Relaxed structures from a DFT study of interstitial Ga at the Frank partial of interstitial type in Si (Fd-3m)

They can include metastable forms and reference structures, such as a clean host or a free molecule. Learned potentials proposed many of the starting structures, and made any amorphous part.

The defect in the dipole's cell (GaSi624, charge -3), relaxed in r2SCAN:
625
Lattice="20.0514 -20.3168 -0.0005 20.2121 20.3168 -0.0013 0 0 15.3992" pbc="T T T"
Si 25.346 -12.413 0.021
Si 18.622 -9.77 0.015
Si 20.87 -9.04 0.039
Si 14.135 -6.731 0.037
Si 25.561 6.816 0.005
Si 18.813 9.017 0.036
Si 21.063 9.767 0.009
Si 14.341 12.388 0.026
Si 25.363 -10.073 0.062
Si 27.651 -9.551 0.108
Si 27.649 -7.174 0.128
Si 20.892 -6.696 0.082
Si 29.921 -6.614 0.143
Si 23.165 -6.037 0.106
Si 16.368 -5.881 0.066
Si 23.196 -3.679 0.147
Si 16.387 -3.506 0.118
Si 11.807 -2.8 0.117
Si 18.663 -2.738 0.131
Si 21.043 2.743 0.117
Si 23.314 3.529 0.097
Si 16.462 3.601 0.138
Si 23.34 5.912 0.05
Si 16.507 5.976 0.099
Si 9.778 6.546 0.135
Si 18.787 6.665 0.073
Si 12.046 7.123 0.122
Si 12.046 9.5 0.108
Si 14.329 10.044 0.061
Si 29.936 -4.235 0.194
Si 25.465 -3.009 0.183
Si 18.719 -0.367 0.195
Si 20.993 0.37 0.197
Si 14.175 2.891 0.169
Si 9.757 4.152 0.177
Si 25.418 -0.634 0.325
Si 14.183 0.476 0.282
Si 11.923 -0.293 0.425
Si 27.701 -0.347 0.61
Ga 28.664 1.723 1.302
Si 8.295 -1.339 1.47
Si 31.247 1.389 1.534
Si 6.008 -1.139 1.594
Si 5.943 1.121 1.65
Si 33.579 1.152 1.593
Si 19.718 -19.15 1.75
Si 35.805 -1.937 1.743
Si 33.688 -1.112 1.677
Si 3.831 1.947 1.736
Si 37.78 1.978 1.735
Si 22.075 18.346 1.729
Si 19.926 19.155 1.75
Si 17.537 -15.995 1.832
Si 6.402 -4.767 1.835
Si 8.52 -3.632 1.839
Si 31.196 3.726 1.82
Si 33.312 4.838 1.827
Si 22.136 16.005 1.831
Si 24.107 -16.071 1.867
Si 19.734 -15.212 1.851
Si 26.435 -13.267 1.946
Si 13.078 -13.154 1.86
Si 19.731 -12.881 1.895
Si 15.256 -12.201 1.885
Si 21.969 -12.164 1.919
Si 15.259 -9.844 1.924
Si 10.803 -9.535 1.887
Si 17.489 -9.01 1.946
Si 10.865 -7.168 1.885
Si 33.327 -4.749 1.907
Si 35.618 -4.244 1.874
Si 6.354 4.727 1.898
Si 28.844 7.272 1.873
Si 22.212 9.029 1.937
Si 28.889 9.632 1.889
Si 24.438 9.894 1.912
Si 17.714 12.15 1.92
Si 24.449 12.251 1.878
Si 19.95 12.88 1.894
Si 26.637 13.224 1.859
Si 19.94 15.213 1.852
Si 28.74 -10.465 2.038
Si 21.989 -9.831 1.962
Si 24.268 -9.219 1.991
Si 24.288 -6.864 2.03
Si 17.51 -6.648 1.989
Si 12.977 -6.002 1.97
Si 19.772 -5.889 2.011
Si 12.977 -3.575 2.035
Si 24.485 2.755 2.009
Si 19.896 3.525 2.042
Si 26.678 3.774 1.982
Si 19.931 5.889 2.001
Si 26.699 6.154 1.968
Si 22.193 6.665 1.976
Si 15.397 6.818 2.021
Si 8.691 7.476 2.045
Si 15.42 9.181 1.988
Si 17.695 9.813 1.959
Si 10.961 10.407 2.039
Si 13.255 13.241 1.953
Si 31.009 -7.54 2.055
Si 26.572 -6.263 2.063
Si 26.603 -3.871 2.102
Si 19.81 -3.523 2.054
Si 22.096 -2.806 2.073
Si 15.233 -2.725 2.052
Si 22.128 -0.42 2.134
Si 17.578 0.423 2.126
Si 17.608 2.797 2.066
Si 10.795 3.147 2.137
Si 13.076 3.791 2.084
Si 13.116 6.194 2.05
Si 28.922 -3.386 2.229
Si 15.314 -0.335 2.18
Si 24.393 0.335 2.2
Si 10.88 0.714 2.427
Si 28.804 -1.061 2.597
Si 8.824 -0.069 3.332
Si 30.812 0.014 3.362
Si 5.029 -1.93 3.542
Si 34.591 1.944 3.532
Si 32.511 -1.613 3.609
Si 2.872 -1.163 3.644
Si 36.753 1.175 3.643
Si 7.146 1.591 3.569
Si 20.738 -18.351 3.678
Si 36.817 -1.141 3.666
Si 2.827 1.149 3.66
Si 29.945 4.205 3.749
Si 34.487 4.241 3.746
Si 18.906 18.355 3.678
Si 20.813 -16.008 3.772
Si 23.033 -15.277 3.796
Si 16.445 -15.225 3.765
Si 23.063 -12.965 3.841
Si 16.408 -12.9 3.807
Si 18.623 -12.104 3.826
Si 11.946 -10.202 3.813
Si 7.592 -7.691 3.797
Si 9.716 -6.522 3.803
Si 5.196 -4.219 3.752
Si 9.745 -4.141 3.79
Si 32.246 -3.907 3.838
Si 27.972 2.737 3.757
Si 7.442 3.873 3.819
Si 29.989 6.585 3.781
Si 32.106 7.756 3.784
Si 27.744 10.27 3.819
Si 21.066 12.109 3.822
Si 23.28 12.919 3.803
Si 16.619 12.953 3.842
Si 23.236 15.242 3.762
Si 16.641 15.269 3.799
Si 18.857 16.01 3.773
Si 25.346 -12.416 3.873
Si 25.363 -10.077 3.914
Si 18.63 -9.762 3.868
Si 14.099 -9.137 3.852
Si 20.88 -9.026 3.891
Si 14.128 -6.748 3.894
Si 20.908 -6.676 3.932
Si 16.361 -5.888 3.918
Si 23.333 3.516 3.945
Si 23.345 5.904 3.903
Si 16.508 5.976 3.949
Si 18.787 6.664 3.924
Si 25.556 6.832 3.898
Si 18.812 9.016 3.886
Si 25.585 9.21 3.856
Si 21.062 9.766 3.861
Si 14.329 10.043 3.913
Si 14.342 12.386 3.878
Si 27.651 -9.558 3.963
Si 27.654 -7.184 3.986
Si 29.937 -6.667 4.028
Si 23.187 -6.003 3.956
Si 23.232 -3.63 3.995
Si 16.384 -3.51 3.971
Si 25.515 -2.938 4.025
Si 11.807 -2.797 3.971
Si 18.659 -2.74 3.982
Si 18.714 -0.369 4.046
Si 20.986 0.368 4.047
Si 21.053 2.742 3.969
Si 14.176 2.891 4.018
Si 16.462 3.601 3.989
Si 9.757 4.152 4.027
Si 9.778 6.546 3.985
Si 12.047 7.122 3.974
Si 12.046 9.498 3.962
Si 29.96 -4.309 4.108
Si 14.183 0.476 4.133
Si 25.507 -0.529 4.151
Si 11.924 -0.292 4.276
Si 27.775 0.168 4.336
Si 8.295 -1.336 5.321
Si 31.331 1.332 5.333
Si 6.007 -1.137 5.444
Si 33.626 1.146 5.447
Si 33.718 -1.118 5.523
Si 5.942 1.123 5.5
Si 19.715 -19.149 5.597
Si 35.828 -1.949 5.597
Si 3.829 1.947 5.586
Si 37.776 1.979 5.577
Si 22.072 18.351 5.577
Si 19.922 19.157 5.599
Si 24.108 -16.071 5.717
Si 17.54 -15.994 5.683
Si 19.738 -15.21 5.702
Si 13.051 -13.196 5.707
Si 19.737 -12.878 5.746
Si 15.235 -12.221 5.733
Si 10.793 -9.552 5.736
Si 10.869 -7.183 5.734
Si 6.403 -4.762 5.689
Si 35.625 -4.253 5.726
Si 8.52 -3.628 5.692
Si 31.156 3.648 5.657
Si 6.355 4.726 5.748
Si 33.276 4.789 5.676
Si 28.824 7.212 5.714
Si 28.895 9.585 5.73
Si 24.447 12.257 5.737
Si 19.948 12.88 5.743
Si 26.634 13.23 5.716
Si 19.938 15.213 5.701
Si 22.132 16.01 5.678
Si 26.436 -13.268 5.797
Si 21.974 -12.157 5.769
Si 15.249 -9.861 5.773
Si 21.997 -9.823 5.812
Si 24.276 -9.205 5.84
Si 17.481 -9.017 5.796
Si 17.507 -6.654 5.839
Si 12.972 -6.004 5.821
Si 33.333 -4.751 5.763
Si 26.764 3.528 5.753
Si 26.737 5.993 5.77
Si 22.192 6.658 5.825
Si 22.212 9.025 5.789
Si 15.419 9.18 5.839
Si 17.694 9.813 5.809
Si 24.433 9.902 5.775
Si 17.713 12.149 5.769
Si 13.258 13.238 5.808
Si 28.742 -10.468 5.891
Si 31.017 -7.561 5.931
Si 24.301 -6.844 5.878
Si 26.584 -6.234 5.908
Si 19.77 -5.891 5.86
Si 26.618 -3.831 5.946
Si 12.978 -3.578 5.886
Si 19.809 -3.527 5.903
Si 22.096 -2.806 5.922
Si 15.232 -2.725 5.902
Si 24.49 2.717 5.869
Si 17.61 2.797 5.915
Si 19.898 3.522 5.891
Si 13.077 3.79 5.934
Si 19.93 5.887 5.851
Si 13.117 6.191 5.901
Si 15.397 6.818 5.872
Si 8.692 7.474 5.897
Si 10.966 10.393 5.904
Si 28.906 -3.228 6.028
Si 22.122 -0.429 5.979
Si 15.314 -0.335 6.031
Si 24.384 0.323 6.031
Si 17.577 0.422 5.977
Si 10.795 3.147 5.987
Si 28.809 -0.802 6.326
Si 10.882 0.715 6.277
Si 8.824 -0.066 7.182
Si 30.839 0.065 7.209
Si 5.026 -1.924 7.391
Si 32.519 -1.593 7.445
Si 7.145 1.591 7.419
Si 34.613 1.938 7.395
Si 20.734 -18.349 7.527
Si 2.868 -1.162 7.494
Si 36.825 -1.144 7.521
Si 2.823 1.15 7.51
Si 36.772 1.172 7.496
Si 18.913 18.353 7.532
Si 20.817 -16.006 7.622
Si 23.037 -15.273 7.645
Si 16.44 -15.226 7.611
Si 9.715 -6.527 7.645
Si 5.191 -4.212 7.6
Si 9.752 -4.146 7.636
Si 29.94 4.161 7.611
Si 34.481 4.233 7.592
Si 29.97 6.552 7.631
Si 32.089 7.735 7.632
Si 27.812 12.608 7.636
Si 23.27 12.934 7.648
Si 23.23 15.253 7.61
Si 18.861 16.009 7.624
Si 23.068 -12.96 7.69
Si 16.405 -12.901 7.652
Si 25.35 -12.409 7.722
Si 18.622 -12.102 7.673
Si 11.94 -10.218 7.658
Si 18.632 -9.76 7.716
Si 14.091 -9.144 7.698
Si 20.884 -9.02 7.739
Si 14.127 -6.753 7.74
Si 32.243 -3.885 7.68
Si 7.442 3.872 7.67
Si 23.348 5.887 7.746
Si 25.582 6.75 7.698
Si 18.81 9.016 7.736
Si 25.603 9.154 7.679
Si 21.059 9.765 7.708
Si 27.745 10.247 7.651
Si 21.062 12.109 7.67
Si 14.345 12.385 7.732
Si 16.622 12.951 7.695
Si 16.646 15.266 7.652
Si 25.368 -10.067 7.762
Si 27.656 -9.544 7.81
Si 27.655 -7.164 7.831
Si 20.914 -6.669 7.781
Si 23.195 -5.989 7.805
Si 16.359 -5.89 7.766
Si 23.241 -3.613 7.845
Si 16.384 -3.512 7.819
Si 11.807 -2.795 7.819
Si 18.659 -2.741 7.831
Si 21.05 2.736 7.818
Si 27.887 2.791 7.754
Si 23.33 3.506 7.79
Si 16.464 3.601 7.838
Si 16.507 5.975 7.799
Si 9.779 6.543 7.836
Si 18.786 6.664 7.773
Si 12.049 7.114 7.827
Si 12.05 9.486 7.818
Si 14.33 10.041 7.765
Si 29.926 -6.601 7.857
Si 29.938 -4.209 7.916
Si 25.528 -2.91 7.877
Si 18.715 -0.37 7.895
Si 20.986 0.365 7.895
Si 14.178 2.892 7.869
Si 9.757 4.151 7.878
Si 25.515 -0.488 7.988
Si 14.185 0.478 7.984
Si 11.927 -0.291 8.126
Si 27.776 0.271 8.15
Si 8.294 -1.336 9.166
Si 31.354 1.345 9.198
Si 6.007 -1.137 9.293
Si 5.942 1.123 9.349
Si 33.644 1.147 9.308
Si 19.717 -19.148 9.45
Si 35.822 -1.947 9.447
Si 33.711 -1.116 9.378
Si 3.829 1.948 9.435
Si 37.78 1.979 9.434
Si 22.073 18.351 9.432
Si 17.542 -15.994 9.528
Si 19.739 -15.208 9.549
Si 6.403 -4.763 9.529
Si 8.521 -3.629 9.534
Si 31.162 3.653 9.52
Si 33.279 4.792 9.526
Si 26.633 13.228 9.547
Si 22.133 16.011 9.532
Si 19.923 19.157 9.454
Si 24.109 -16.071 9.567
Si 26.437 -13.267 9.645
Si 13.051 -13.195 9.552
Si 19.738 -12.876 9.592
Si 15.236 -12.22 9.578
Si 21.976 -12.154 9.617
Si 15.25 -9.86 9.617
Si 10.79 -9.55 9.576
Si 17.482 -9.016 9.643
Si 10.871 -7.183 9.575
Si 33.328 -4.74 9.608
Si 35.622 -4.251 9.574
Si 6.356 4.727 9.598
Si 26.72 6.026 9.639
Si 28.818 7.217 9.561
Si 22.212 9.022 9.631
Si 28.895 9.587 9.57
Si 24.433 9.897 9.585
Si 17.714 12.149 9.622
Si 24.448 12.254 9.563
Si 19.949 12.88 9.594
Si 19.94 15.213 9.553
Si 28.741 -10.463 9.737
Si 22 -9.819 9.66
Si 24.279 -9.199 9.688
Si 24.304 -6.836 9.726
Si 17.509 -6.654 9.686
Si 12.972 -6.002 9.664
Si 19.772 -5.889 9.708
Si 12.98 -3.576 9.731
Si 15.232 -2.724 9.749
Si 24.473 2.725 9.731
Si 19.898 3.521 9.74
Si 26.726 3.586 9.678
Si 19.932 5.886 9.698
Si 22.194 6.655 9.667
Si 15.397 6.817 9.722
Si 8.692 7.478 9.744
Si 15.42 9.18 9.69
Si 17.695 9.813 9.66
Si 10.963 10.407 9.74
Si 13.254 13.247 9.654
Si 31.009 -7.539 9.755
Si 26.587 -6.223 9.756
Si 26.623 -3.814 9.795
Si 19.811 -3.526 9.751
Si 22.098 -2.803 9.773
Si 22.125 -0.427 9.828
Si 17.58 0.422 9.827
Si 17.61 2.796 9.765
Si 10.795 3.147 9.837
Si 13.077 3.789 9.786
Si 13.118 6.189 9.754
Si 28.902 -3.173 9.867
Si 15.317 -0.334 9.88
Si 24.387 0.331 9.885
Si 10.881 0.715 10.126
Si 28.797 -0.725 10.177
Si 8.824 -0.069 11.03
Si 30.837 0.093 11.081
Si 5.03 -1.93 11.24
Si 32.505 -1.585 11.3
Si 2.873 -1.162 11.346
Si 7.146 1.591 11.269
Si 34.613 1.944 11.259
Si 20.738 -18.349 11.379
Si 5.196 -4.219 11.447
Si 36.817 -1.143 11.373
Si 2.827 1.15 11.361
Si 36.77 1.173 11.352
Si 34.49 4.242 11.44
Si 18.906 18.354 11.384
Si 20.816 -16.007 11.47
Si 23.035 -15.274 11.494
Si 16.449 -15.223 11.457
Si 23.066 -12.962 11.539
Si 16.411 -12.898 11.497
Si 18.627 -12.101 11.519
Si 11.942 -10.207 11.499
Si 14.095 -9.14 11.542
Si 7.594 -7.691 11.475
Si 9.715 -6.52 11.484
Si 9.748 -4.14 11.48
Si 32.24 -3.881 11.53
Si 7.442 3.873 11.519
Si 29.946 4.188 11.465
Si 29.976 6.577 11.475
Si 25.546 6.836 11.527
Si 32.099 7.748 11.477
Si 25.584 9.211 11.51
Si 27.741 10.271 11.482
Si 21.067 12.108 11.519
Si 23.281 12.919 11.491
Si 16.619 12.953 11.544
Si 23.237 15.242 11.457
Si 16.642 15.269 11.502
Si 18.858 16.009 11.474
Si 25.349 -12.411 11.57
Si 25.366 -10.07 11.61
Si 18.633 -9.759 11.563
Si 20.884 -9.02 11.587
Si 14.128 -6.749 11.583
Si 20.914 -6.669 11.629
Si 16.361 -5.889 11.613
Si 27.889 2.824 11.628
Si 23.34 5.903 11.599
Si 16.509 5.975 11.648
Si 18.788 6.664 11.621
Si 18.813 9.016 11.585
Si 21.063 9.765 11.555
Si 14.328 10.045 11.612
Si 14.341 12.389 11.578
Si 27.653 -9.546 11.657
Si 27.652 -7.168 11.676
Si 29.923 -6.605 11.684
Si 23.194 -5.99 11.654
Si 29.936 -4.222 11.736
Si 23.24 -3.614 11.696
Si 16.384 -3.511 11.666
Si 25.527 -2.913 11.731
Si 11.807 -2.794 11.664
Si 18.659 -2.74 11.679
Si 18.72 -0.369 11.745
Si 20.995 0.366 11.749
Si 21.049 2.74 11.671
Si 14.176 2.89 11.719
Si 23.326 3.516 11.654
Si 16.462 3.6 11.686
Si 9.757 4.152 11.727
Si 9.778 6.546 11.684
Si 12.047 7.122 11.674
Si 12.046 9.498 11.661
Si 25.509 -0.491 11.843
Si 14.184 0.477 11.832
Si 11.925 -0.291 11.974
Si 27.754 0.285 12.037
Si 8.296 -1.338 13.017
Si 6.008 -1.139 13.143
Si 31.333 1.38 13.083
Si 33.693 -1.107 13.234
Si 5.943 1.121 13.199
Si 33.625 1.159 13.164
Si 19.719 -19.149 13.3
Si 35.808 -1.94 13.299
Si 3.831 1.948 13.286
Si 37.781 1.979 13.287
Si 22.075 18.346 13.279
Si 19.925 19.156 13.302
Si 24.108 -16.071 13.417
Si 17.541 -15.994 13.379
Si 19.738 -15.21 13.398
Si 13.068 -13.173 13.396
Si 19.735 -12.879 13.442
Si 15.25 -12.211 13.424
Si 10.798 -9.535 13.42
Si 10.864 -7.168 13.419
Si 6.403 -4.766 13.381
Si 35.618 -4.246 13.423
Si 8.521 -3.631 13.384
Si 26.677 3.731 13.443
Si 31.172 3.707 13.378
Si 6.355 4.727 13.447
Si 33.298 4.813 13.371
Si 26.692 6.129 13.444
Si 28.831 7.264 13.4
Si 28.886 9.626 13.407
Si 24.436 9.899 13.448
Si 24.449 12.254 13.421
Si 19.951 12.879 13.442
Si 26.637 13.225 13.401
Si 19.94 15.212 13.402
Si 22.136 16.004 13.379
Si 26.436 -13.266 13.495
Si 21.972 -12.159 13.466
Si 15.255 -9.852 13.464
Si 21.994 -9.826 13.51
Si 24.273 -9.209 13.536
Si 17.486 -9.013 13.49
Si 17.509 -6.651 13.534
Si 12.975 -6.001 13.511
Si 33.325 -4.741 13.457
Si 19.93 5.889 13.549
Si 22.19 6.665 13.521
Si 22.212 9.03 13.483
Si 15.42 9.181 13.537
Si 17.696 9.813 13.508
Si 17.715 12.15 13.47
Si 13.252 13.247 13.502
Si 28.74 -10.463 13.585
Si 31.005 -7.53 13.599
Si 24.295 -6.85 13.575
Si 26.578 -6.239 13.605
Si 19.772 -5.89 13.557
Si 26.617 -3.839 13.644
Si 12.977 -3.575 13.579
Si 19.809 -3.525 13.6
Si 22.096 -2.809 13.625
Si 15.233 -2.725 13.599
Si 24.48 2.736 13.593
Si 17.606 2.797 13.614
Si 19.892 3.525 13.589
Si 13.076 3.79 13.634
Si 13.117 6.193 13.6
Si 15.397 6.818 13.57
Si 8.691 7.478 13.593
Si 10.959 10.414 13.587
Si 28.911 -3.231 13.685
Si 22.136 -0.426 13.686
Si 15.315 -0.335 13.729
Si 17.579 0.422 13.676
Si 10.795 3.147 13.686
Si 24.408 0.323 13.753
Si 28.791 -0.829 14.02
Si 10.88 0.714 13.975
Si 8.824 -0.07 14.881
Si 30.793 0.063 14.913
Si 5.03 -1.931 15.09
Si 7.146 1.59 15.118
Si 34.605 1.946 15.11
Si 20.738 -18.35 15.229
Si 32.485 -1.591 15.152
Si 2.873 -1.165 15.194
Si 36.818 -1.141 15.219
Si 2.826 1.148 15.211
Si 36.763 1.174 15.202
Si 18.907 18.354 15.23
Si 20.814 -16.007 15.321
Si 23.034 -15.275 15.344
Si 16.445 -15.225 15.308
Si 7.593 -7.696 15.335
Si 9.718 -6.526 15.342
Si 5.196 -4.219 15.299
Si 9.745 -4.143 15.334
Si 34.488 4.243 15.293
Si 30.059 4.464 15.316
Si 30.056 6.771 15.324
Si 32.17 7.842 15.329
Si 27.749 10.262 15.348
Si 23.28 12.92 15.347
Si 23.236 15.242 15.31
Si 18.859 16.009 15.323
Si 23.064 -12.963 15.389
Si 16.405 -12.901 15.351
Si 18.619 -12.109 15.371
Si 11.966 -10.141 15.353
Si 14.12 -9.112 15.396
Si 32.238 -3.889 15.382
Si 27.929 3.507 15.372
Si 7.441 3.872 15.369
Si 25.589 9.2 15.378
Si 21.066 12.109 15.37
Si 16.62 12.955 15.392
Si 16.641 15.271 15.351
